Simulation summary

crystal; system; functional; remark; result
acid ionization [CoF3(H2O)3](aq) ⇌ H⁺(aq) + [CoF3(OH)(H2O)2]⁻(aq); -; r²SCAN-D4/SMD//B3LYP-D4 with no outer waters and a literature proton hydration energy; "the same calculation in ωB97M-V/SMD missed its lab check; the method's mean absolute error on like measurements is 4.0 log units; a species may have a lower form"; acidity constant pK_a at 25 °C 6.7
the aqueous equilibrium C6H9N3O2 ⇌ C6H8N3O2⁻ + H⁺; ligand, in any protonation state: L-histidinate; ωB97M-V/SMD//B3LYP-D4 with no outer waters and a literature proton hydration energy; "this method missed its lab check; the method's mean absolute error on like measurements is 3.0 log units"; "acidity constant pK_a at 25 °C 10.0; standard reaction Gibbs energy at 25 °C 56.9 kJ mol⁻¹"